We ran rev-vdW-DF2 on a single Ag adatom on monolayer h-BN (unreacted with the surface) (remark: the same calculation in r2SCAN+rVV10 missed its lab check) and found that its binding energy against the free atom (positive if bound) is 0.19 eV.

When the WF₂* + H* -> WF* + HF* step on the Si-terminated tetragonal WSi₂(112) slab is calculated with optB88-vdW//rev-vdW-DF2 (remark: this method puts whole depositions too far uphill), the reaction energy (each species adsorbed separately) is 0.85 eV.

When gaseous Mo(NtBu)H (name: (tert-butylimido)hydridomolybdenum) is calculated with CCSD(T)//ωB97X-D3(BJ) (remark: not checked against measurements), the adiabatic ionization energy is 6.46 eV.

We ran r2SCAN+rVV10//rev-vdW-DF2 on the reaction AlCpI2* → AlI2* + (Cp)* on Al/Rh-terminated RhAl(110) (remark: this method puts whole depositions too far uphill; a pose with a barely broken bond is lower) and found that its reaction energy (each species adsorbed separately) is 0.23 eV.

We ran r2SCAN+rVV10 on w-Al₀.₇₅Sc₀.₂₅N with 2.08% As on the anion sublattice (stress-free, one quasi-random Al36Sc12N47As cell, single domain) (remark: not checked against measurements) and found that its piezoelectric constant e33 is 2.16 C/m², its piezoelectric constant e31 is -0.68 C/m², its piezoelectric constant e15 is -0.25 C/m² and its piezoelectric constant e31,f of a clamped film is -1.74 C/m².

When the reaction Ru(EtCp)(dmpd)* → Ru(cyclo[C(CHCH3)CHCHCHCH])(dmpd)* + H* on Ru(0001) precovered with 1.3 dmpd per nm² (1.59 nm² cell, dmpd: 2,4-dimethylpentadienyl) is calculated with harmonic transition-state theory on rev-vdW-DF2 (remark: this method missed its lab check on clean surfaces' barriers; any barrier to entering the layer is left out; may be too fast, as any rise to the separated fragments isn't counted), the log10 of the reaction probability per collision from the gas (300 °C, if the layer doesn't block it) is 0.0.

We ran ωB97M-V//ωB97X-D3(BJ) on the gas-phase dissociative ionization e⁻ + Ir(NMe2) → Ir⁺ + NMe2 + 2 e⁻ (remark: not checked against measurements; a ground state's spin is unsure) and found that its thermochemical threshold energy at 0 K is 11.60 eV.

When the surface reaction HCl(ads) → Cl(ads) + H(ads) on Si-terminated Mo₃Si(110) is calculated with harmonic transition-state theory on RPBE//rev-vdW-DF2 (remark: the saddle is mainly another motion than the bond's breaking), the log10 of the backward rate constant in s⁻¹ (300 °C, per site at unit coverages) is 8.0 and the log10 of the reaction probability per collision from the gas (300 °C) is -2.5.

We ran r2SCAN+rVV10 on interstitial N (Nᵢ) in In₃AlAs₄ in P4̄3m (an ordered alloy) and found that its Bader charge of the N atom (defect charge +1) is -1.72 e and its Bader charge of the N atom (defect charge -1) is -1.78 e.

We ran harmonic transition-state theory on RPBE//rev-vdW-DF2 on the reaction NH3* + F* → NH2* + HF* on Si-terminated TaSi2(10-12) (remark: the saddle is mainly another motion than the bond's breaking) and found that its log10 of the forward rate constant in s⁻¹ (200 °C, per site at unit coverages) is 1.2, its log10 of the forward rate constant in s⁻¹ (300 °C, per site at unit coverages) is 3.3, its log10 of the forward rate constant in s⁻¹ (400 °C, per site at unit coverages) is 4.7 and its log10 of the backward rate constant in s⁻¹ (300 °C, per site at unit coverages) is 7.4.

When substitutional Fe on the Hf site (FeHf) in HZO in Cmmm (in the growth that favours it most, with chemical potentials relative to the elements of -2.59 eV for Fe and -9.21 eV for Hf) is calculated with r2SCAN with HSE06 band edges (remark: the host itself is unstable; the chemical potentials are unsure; the defect may not keep this charge in a larger cell; not checked against measurements), the formation energy with Fermi level at valence band top (charge +2) is 0.82 eV.

We ran rev-vdW-DF2//r2SCAN+rVV10 on dichlorobis(cyclopentadienyl)hafnium adsorbed on a full inhibitor layer of bis(dimethylamino)dimethylsilane (bound by SiMe2(NMe2)2 + H* → SiC4H12N* + C2H7N; 1.7 per nm²), less one molecule per cell, on amorphous HfO₂ with 6.7 OH/nm² (1.19 nm² cell) (remark: not checked against measurements; one patch of a glass that a learned potential made) and found that its molecular adsorption energy (negative if bound) is -1.18 eV.

We ran B2GP-PLYP-D3(BJ)//ωB97X-D3(BJ) on the gas-phase dissociative ionization e⁻ + CuCl(NCMe) → Cu(NCMe)⁺ + Cl + 2 e⁻ (NCMe: acetonitrile) (remark: not checked against measurements) and found that its thermochemical threshold energy at 0 K is 10.62 eV.

When one Ar atom in ZrO₂ glass (at one cell's bottleneck, in a ring of 5 Zr and 5 O atoms, centred 1.74 Å from the nearest atom of the undisturbed glass, closest contact Ar to O 2.36 Å) is calculated with r2SCAN+rVV10 (remark: a learned potential made the glass; bonds of the glass change; a lower path may be missing), the length of the hop over the barrier is 3.9 Å, the largest net move of an atom of the glass in the hop over the barrier is 1.1 Å, the barrier of that single hop from its shallower side (at coarser settings) is 2.47 eV and the barrier of that single hop from its deeper side (at coarser settings) is 2.52 eV.

When an isolated pair of neutral Ti and Zr atoms (lowest electronic state found, relative to the separate atoms) is calculated with scalar-relativistic ωB97M-V (remark: not checked against measurements), the interaction energy (2 Å apart) is -0.909 eV.

We ran r2SCAN+rVV10 on the reaction O-H* + WCl5 → O-WCl4* + HCl at a full inhibitor layer of acetic acid (bound by AcOH + OH* → C2H3O2* + H2O; 5.4 per nm²), less one molecule per cell, on amorphous Al₂O₃ with 7.2 OH/nm² (1.11 nm² cell) (remark: not checked against measurements; one patch of a glass that a learned potential made; the reference layer relaxed to a lower form; the slab has a lower form) and found that its reaction energy (from the separated reactants to the separated products) is -0.26 eV.